First-principles data

[revPBE] NbTi3CN3 (R3m) (remark: doubtful: it includes the strain energy of another functional's geometry): formation energy = -1.44 eV/atom
[MACE-MPA-0 (machine-learned potential)] ordered CdBiS2I0.5Br0.5 (Cm): formation energy = -0.57 eV/atom
[PET-OMAD-S (machine-learned potential)] MoW2S3Se3 (Cm) (remark: doubtful: it includes the strain energy of another functional's geometry): formation energy = -0.77 eV/atom
[DFT-LDA] In5Ag2 (C2/m) (remark: doubtful: it includes the strain energy of another functional's geometry): formation energy = 0.05 eV/atom
[rev-vdW-DF2] ordered Hf0.8Zr0.2Se2 (P-3m1): formation energy = -1.35 eV/atom
[GGA-PBE] Ni5CoFe4Ru2 (I4mm) (remark: doubtful: it includes the strain energy of another functional's geometry): formation energy = 0.03 eV/atom
[SevenNet-0+D3(BJ) (machine-learned potential)] AlIn2N2P (Cm): formation energy = -0.23 eV/atom
[DFT-LDA] Mo2C (dimolybdenum carbide) (Pbcn) (remark: doubtful: it includes the strain energy of another functional's geometry): formation energy = -0.22 eV/atom [measured: formation enthalpy = -0.181 eV/atom (orthorhombic, 298 K)]
[GGA-PBE] SnZnAg2O4 (C2/m): formation energy = -1.03 eV/atom
[GGA-PBEsol] Ga6PAs5 (P3m1): formation energy = -0.31 eV/atom
[GGA-PBE] Pt6GeSi5 (Pm): formation energy = -0.57 eV/atom
[r²SCAN] Sn3S2Se4 (R3), two-dimensional crystal, 1-layer slab (remark: doubtful: it includes the strain energy of another functional's geometry): formation energy = -0.44 eV/atom
[PET-OMat-S (machine-learned potential)] Ge7C (P3m1): formation energy = 0.34 eV/atom
[GGA-PBEsol] ordered LuAl0.5Ga0.5O3 (Cm): formation energy = -2.95 eV/atom
[PET-MAD-S 1.6 (machine-learned potential)] rhombohedral germanium monotelluride: formation energy = -0.04 eV/atom [measured: formation enthalpy = -7.8 kcal/mol, or -0.169 eV/atom (298 K)]
[DFT-LDA] Hf2Te3S3 (Pm) (remark: doubtful: it includes the strain energy of another functional's geometry): formation energy = -0.94 eV/atom